First-principles data

| Formula | Case | Theory | Remark | Result |
|---|---|---|---|---|
| amorphous HfO2 surface with an OH density of 6.7 nm⁻² | reaction O-H* + Hf(NMe2)4 → O-Hf(NMe2)3* + HNMe2 (Hf(NMe2)4 = tetrakis(dimethylamido)hafnium) at a full inhibitor layer of 1-octanethiol (bound by OctSH + OH* → C8H17S* + H2O; 4.2 per nm²), 1.19 nm² supercell, gas pressure 10 Pa | transition-state theory on r2SCAN+rVV10 | not checked against measurements; from a constrained structure, not a true saddle; one patch of a glass that a learned potential made; with estimated vibrations | log10 of the attempt frequency for reaction from the adsorbed state in s⁻¹ at 250 °C 9.9; log10 k_fwd (k_fwd in s⁻¹, adsorbed reactant) at 250 °C -37.3 |
| bare Ru(10-10) surface | reaction Hf(NMe2)4 → Hf(NMe2)3* + NMe2* (Hf(NMe2)4 = tetrakis(dimethylamido)hafnium), 0.92 nm² supercell, gas pressure 10 Pa | transition-state theory on r2SCAN+rVV10 | this method missed its lab check on sticking probabilities; crowded by its periodic images; its electronic state is in doubt; r2SCAN+rVV10's magnetism here may be an artefact; with estimated vibrations | log10 of the attempt frequency for reaction from the adsorbed state in s⁻¹ at 250 °C 12.9; log10 k_fwd (k_fwd in s⁻¹, adsorbed reactant) at 250 °C 7.3 |
| bare TiN(100) | reaction Ru(cymene)(chd) → Ru(cymene)* + chd* (Ru(cymene)(chd) = (1,3-cyclohexadiene)(p-cymene)ruthenium) at a full inhibitor layer of butanethiol (bound by BuSH → C4H9S* + ½ H2; 5.6 per nm²), less one molecule per cell,, 1.78 nm² cell, gas at 10 Pa | transition-state theory on r2SCAN+rVV10 | not checked against measurements; from a constrained structure, not a true saddle; the reference layer relaxed to a lower form; with estimated vibrations | log10 of the attempt frequency for reaction from the adsorbed state in s⁻¹ at 250 °C 12.6; log10 k_fwd (k_fwd in s⁻¹, adsorbed reactant) at 250 °C -70.5 |
| bare W(110) surface | reaction MoOF4 → MoOF4* (between the inhibitors) at a full inhibitor layer of butanethiol (bound by BuSH → C4H9S* + ½ H2; 6.1 per nm²), less one molecule per cell,, 1.48 nm² supercell, gas pressure 10 Pa | transition-state theory on r2SCAN+rVV10 | not checked against measurements; from a constrained structure, not a true saddle; the adsorbed precursor is ionized, so this holds only at about one per cell; the reference layer relaxed to a lower form; the top may be a constrained point on the way into the layer; with estimated vibrations | log10 of the attempt frequency for reaction from the adsorbed state in s⁻¹ at 400 °C 12.2; log10 k_fwd (k_fwd in s⁻¹, adsorbed reactant) at 400 °C 10.3 |
| bare Cu(111) | reaction Ru(dmpd)2 → C14H21Ru* + H* (by C-H scission; Ru(dmpd)2 = bis(2,4-dimethylpentadienyl)ruthenium) at a full inhibitor layer of aniline (bound by aniline → C6H6N* + ½ H2; 5.4 per nm²), 1.48 nm² cell, gas at 10 Pa | transition-state theory on r2SCAN+rVV10 | not checked against measurements; a surface atom is drawn up, over an unknown barrier; from a constrained structure, not a true saddle; with estimated vibrations | log10 of the attempt frequency for reaction from the adsorbed state in s⁻¹ at 250 °C 14.4; log10 k_fwd (k_fwd in s⁻¹, adsorbed reactant) at 250 °C -20.9 |